First-principles data

Crystal	Space group	System	Method	Remark	Result
Sr2AlNbO6	Fm-3m	Ge substituting for Al, 1 in 4	r²SCAN	-	energy of substitution 5.7 eV
Ni3PtAg5 intermetallic	Imm2, No. 44	-	EAM (force field)	-	bulk modulus 125 GPa
La3AuS6	P-1	(110) surface, 3.6 Å film	HISS+SOC	-	calculated lowest direct band-gap energy E_dir 2.268 eV
cesium calcium bromide(110) surface	Cmcm, No. 63	12.4 Å thin film	HISS	-	EA 1.7 eV
PtSbSe	P3m1	(11-20) surface, 3.9 Å film	BEEF-vdW	doubtful: it includes the strain energy of another functional's geometry	surface energy per unit area 0.5 J/m²
cobalt nickel sulfide Co5NiS8	I-4m2, No. 119	-	GGA-PBEsol	-	density of states N(E) averaged over approximately EF ± 0.4 eV 0.585 states/eV per atom
manganese chromium aluminum boride MnCr3Al4B4	Cm, No. 8	-	HSE	-	volume per atom 11 A^3/atom
LaAuO	R-3m	-	HSE	-	volume per atom 21 A^3/atom
MnFeCo3Ni3 intermetallic	Pmmm, No. 47	Mg_Mn, 1 of 4 replaced	r²SCAN	-	energy of substitution 0.9 eV
stannite-type Cu2ZnGeTe4	-	-	HSE	-	calculated E_LUMO − E_HOMO 0.398 eV
ordered Ba0.25Ca0.75O	Pm-3m, No. 221	-	DFT-LDA	-	bulk modulus 110 GPa
calcium cobalt vanadium oxide CaCo3V4O12	Im-3, No. 204	neutral Vac_V, 40-atom cell, chemical potentials of the pure elements	GGA-PBEsol	doubtful	E_f 5.0 eV
zirconium titanium chromium carbide ZrTi3CrC5	R3m, No. 160	-	SOGGA	-	density of states N(E) averaged over approximately EF ± 0.4 eV 0.379 states/eV per atom
NbW3Mo6 intermetallic	P2_1/m, No. 11	-	PET-OMAD-S (machine-learned potential)	-	formation enthalpy 0.0 eV per atom
titanium nitride	-	Ce_Ti, 1 of 16 replaced	GGA-PBEsol	-	a-axis lattice constant 4.266 Å; mean dopant-site bond length (CN = 6) 2.255 Å; atomic volume change ΔΩ/Ω0 4.495 %
In6N3PAs2	P3m1	Zn substituting for In (site 1 of 6), 1 in 18	r²SCAN	-	energy of substitution -0.1 eV
vanadium molybdenum oxide V2MoO6	P4_2/mnm, No. 136	(001) slab, 16.5 Å thin film	HSE	-	magnetization M 0.4 μB per atom
α-cobalt(0001) surface	P6_3/mmc, No. 194	6.0 Å thin film	PBEsol+SOC	-	density of states N(E) averaged over approximately EF ± 0.2 eV 1.120 states/eV per atom; max. atomic spin moment ms 1.650 μB; highest atom-resolved orbital moment mL in absolute value 0.082 μB
Pt4In intermetallic	-	(100) surface slab, slab thickness ca. 9 Å, Miller indices {310} in the underlying cubic lattice, Ir substitution at the outermost Pt positions	HSE	-	density of states N(E) averaged over approximately EF ± 0.2 eV 0.633 states/eV per atom
MnCo4Ni2	Cm	-	GGA-PBEsol	-	a-axis lattice constant 4.221 Å; length of lattice vector b 2.436 Å; lattice constant c 14.07 Å; density ρ 9.411 g/cm³; average nearest-neighbour interatomic distance 2.426 Å; avg. distance from Mn to its 12 NNs 2.431 Å
NiAs-type SnCu	-	As_Cu, 1 of 16 replaced	SOGGA	doubtful: it includes the strain energy of another functional's geometry	energy of substitution 0.8 eV
yttrium gallium germanide YGaGe	P3m1, No. 156	(11-20) slab, 10.3 Å thin film	DFT-LDA	doubtful: the cell's symmetry or starting geometry may have kept it from a lower structure	workfunction 4.3 eV
lanthanum vanadate(001) surface	I4_1/a, No. 88	14.8 Å thin film	HSE	-	VBM depth below vacuum 7.8 eV
alpha-TiAu	-	Cu_Au, 1 of 16 replaced	PET-MAD-S 1.6 (machine-learned potential)	-	energy of substitution 0.7 eV
lead tin selenide PbSnSe2	P4/nmm, No. 129	(100) slab, 4.4 Å thin film	rev-vdW-DF2	doubtful: it includes the strain energy of another functional's geometry	surface energy per unit area 0.3 J/m²
strontium hafnium zirconium nitride SrHfZr2N4	R3m, No. 160	-	OFR2	-	density of states N(E) averaged over approximately EF ± 0.4 eV 0.241 states/eV per atom
MoRh2Zn	P4/mmm	(110) surface, 5.9 Å film	PET-OMAD-S (machine-learned potential)	-	surface energy per unit area 2.4 J/m²
SnAl4O7	Pmn21	Bi substituting for Sn, 1 in 4	PBE0	-	calculated widest gap in the density of states around EF 2.320 eV; calculated E_LUMO − E_HOMO 2.198 eV; net μ_spin per cell 1 μB
NiTa2O6	P42/mnm	Mo substituting for Ni, 1 in 4	PBEsol+SOC	-	net μ_spin per cell 7.989 μB; max. atomic spin moment ms 2.223 μB; highest atom-resolved orbital moment mL in absolute value 0.135 μB
Ga3P2As	P3m1, No. 156	Cd_Ga (site 4 of 6), 1 of 18 replaced	r²SCAN	-	energy of substitution 1.3 eV
magnesium yttrium scandium carbide MgY2ScC	P4/mmm, No. 123	neutral V_Mg, 40-atom host supercell	GGA-PBEsol	-	density of states N(E) averaged over approximately EF ± 0.4 eV 0.881 states/eV per atom
Ag2AsSe3(010) surface	Imm2, No. 44	6.0 Å thin film	BLYP	doubtful	workfunction 4.9 eV